First-principles data

According to GFN1-xTB (tight binding), ordered InP0.8As0.2 (R3m, rhombohedral) (-1.5% biaxial strain in the (0001) plane) has an energy difference ΔE with respect to the unstrained lattice of 4.348 meV per atom and a half-trace of the in-plane stress tensor (compression negative) of -1.737 GPa.
At the GFN1-xTB (tight binding) level, CoNi3Si8 (R-3m, rhombohedral) (-2% uniaxial strain along [100]) shows an energy difference ΔE with respect to the unstrained lattice of 1.251 meV per atom and a uniaxial stress (+ tensile, − compressive) of -1.477 GPa.
According to Tersoff (force field), hexagonal-diamond Ge (P63/mmc, hexagonal) (-2.25% uniaxial strain along [11-20]) has an energy difference ΔE with respect to the unstrained lattice of 5.200 meV per atom and a uniaxial stress (+ tensile, − compressive) of -3.228 GPa.
At the PET-OMat-S (machine-learned potential) level, CN4Zr5 (R-3m, rhombohedral) (+0.8% biaxial strain in the (10-10) plane) shows an energy difference ΔE with respect to the unstrained lattice of 2.128 meV per atom and a half-trace of the in-plane stress tensor (compression negative) of 3.429 GPa.
At the rigid-ion Morse (force field) level, ordered Ge0.25Si0.75O2 (Immm, orthorhombic) (+3% biaxial strain in the (010) plane, other dimensions held) shows an energy difference ΔE with respect to the unstrained lattice of 33.43 meV per atom and a half-trace of the in-plane stress tensor (compression negative) of 19.25 GPa.
According to PET-MAD-S 1.6 (machine-learned potential), hexagonal CsMgCl3 (P63/mmc) (+1.5% uniaxial strain along [0001]) has an energy difference ΔE with respect to the unstrained lattice of 1.134 meV per atom and a uniaxial stress (+ tensile, − compressive) of 0.853 GPa.
According to SevenNet-l3i5 (machine-learned potential), MnP-type FeP (+1% biaxial strain in the (010) plane) has an energy difference ΔE with respect to the unstrained lattice of 1.492 meV per atom and a half-trace of the in-plane stress tensor (compression negative) of 2.199 GPa.
According to EAM (force field), CoFe (Pm-3m, cubic) (+2% uniaxial strain along [111], other dimensions held) has an energy difference ΔE with respect to the unstrained lattice of 4.726 meV per atom and a uniaxial stress (+ tensile, − compressive) of 6.395 GPa.
According to r²SCAN, ordered W0.5Mo0.5 (Cmme, orthorhombic) (+3% biaxial strain in the (100) plane) (remark: doubtful) has an energy difference ΔE with respect to the unstrained lattice of 46.17 meV per atom.
At the MACE-MPA-0 (machine-learned potential) level, CrHfN4Ti2 (Pmmm, orthorhombic) (-2% biaxial strain in the (001) plane) shows an energy difference ΔE with respect to the unstrained lattice of 10.09 meV per atom and a half-trace of the in-plane stress tensor (compression negative) of -8.509 GPa.
According to PET-OMAD-S (machine-learned potential), Ga2CS (P3m1) (+2% biaxial strain in the (0001) plane) has an energy difference ΔE with respect to the unstrained lattice of 9.711 meV per atom and a half-trace of the in-plane stress tensor (compression negative) of 4.729 GPa.
At the PET-OMat-S (machine-learned potential) level, wurtzite AlN (P63mc) (+1.6% uniaxial strain along [0001], other dimensions held) shows an energy difference ΔE with respect to the unstrained lattice of 3.021 meV per atom and a uniaxial stress (+ tensile, − compressive) of 5.726 GPa.
According to LDA, Cs2F6Ti (P-3m1, trigonal) (-2.4% uniaxial strain along [1-100]) has an energy difference ΔE with respect to the unstrained lattice of 1.284 meV per atom and a uniaxial stress (+ tensile, − compressive) of -1.039 GPa.
At the TPSS level, CuPt-ordered InAlP2 (R3m) (-3% biaxial strain in the (0001) plane) shows an energy difference ΔE with respect to the unstrained lattice of 21.69 meV per atom and a half-trace of the in-plane stress tensor (compression negative) of -5.014 GPa.
According to SevenNet-l3i5 (machine-learned potential), InAlPAs (R3m) (-1% biaxial strain in the (0001) plane) has an energy difference ΔE with respect to the unstrained lattice of 1.954 meV per atom and a half-trace of the in-plane stress tensor (compression negative) of -1.282 GPa.
According to vdW-DF2, Cd2SSe (R3m) (+3.6% shear strain between [11-20] and [0001]) has an energy difference ΔE with respect to the unstrained lattice of 1.288 meV per atom and a shear stress component of 0.387 GPa.
According to PET-OMAD-S (machine-learned potential), a 2D sheet of MgO3Sn2 (+4% uniaxial strain along a shortest lattice vector) has an energy difference ΔE with respect to the unstrained lattice of 13.45 meV per atom and a uniaxial stress (tension positive) of 2.854 N/m.
According to PBEsol, Bi2Ge2SeTe4 (Cm, monoclinic) (+3% biaxial strain in the (001) plane) has an energy difference ΔE with respect to the unstrained lattice of 12.84 meV per atom and a half-trace of the in-plane stress tensor (compression negative) of 2.200 GPa.
According to PBEsol, C2SiZr (P3m1, trigonal) (+2% biaxial strain in the (0001) plane, other dimensions held) has an energy difference ΔE with respect to the unstrained lattice of 11.52 meV per atom and a half-trace of the in-plane stress tensor (compression negative) of 6.978 GPa.
According to PET-OMat-S (machine-learned potential), WMoN2 (Pmma) (-1.2% biaxial strain in the (010) plane) has an energy difference ΔE with respect to the unstrained lattice of 5.976 meV per atom and a half-trace of the in-plane stress tensor (compression negative) of -7.999 GPa.
According to MACE-MPA-0 (machine-learned potential), Ba2AgSb (Fm-3m) (-1% biaxial strain in the (110) plane) has an energy difference ΔE with respect to the unstrained lattice of 1.215 meV per atom and a half-trace of the in-plane stress tensor (compression negative) of -0.525 GPa.
At the rev-vdW-DF2 level, MoSeTe (Pm, monoclinic) (+1% uniaxial strain along [001]) shows an energy difference ΔE with respect to the unstrained lattice of 0.216 meV per atom and a uniaxial stress (+ tensile, − compressive) of 0.416 GPa.
According to PBEsol, ordered In0.75Ga0.25N (P3m1, trigonal) (-0.5% biaxial strain in the (0001) plane) has an energy difference ΔE with respect to the unstrained lattice of 0.681 meV per atom and a half-trace of the in-plane stress tensor (compression negative) of -1.355 GPa.
At the PBEsol level, ordered TiPtSi0.5Ge0.5 (P-4m2, tetragonal) (-1.2% uniaxial strain along [100]) shows an energy difference ΔE with respect to the unstrained lattice of 1.441 meV per atom and a uniaxial stress (+ tensile, − compressive) of -2.253 GPa.